Calculated properties

At the PBE level, TaSi7C8 in P3m1 shows an E_f of -0.16 eV/atom.